compound, system, method, remark, result
W-site Cu at the symmetric tilt grain boundary with (114) boundary plane and [1-10] tilt axis in C11b WSi₂, one solute atom per 0.82 nm², GGA-PBEsol, not checked against measurements, energy of the solute at its most stable segregation site minus that on a substitutional site in bulk WSi₂ -1.51 eV
S occupying W sites at the coincidence-lattice interface of tetragonal WSi₂(110) against Ti-terminated TiN(111), "substituting on the most open W site, one solute atom per 0.71 nm², matched at 4:9 surface cells, rotated by 0.2°, TiN strained by 1.2% and 0.4%", r²SCAN, "not checked against measurements; an idealized interface, with no sites tried inside the TiN; the solute relaxes over 1 Å off that site", "solute binding energy relative to a substitutional site in bulk WSi₂, negative if bound -3.48 eV"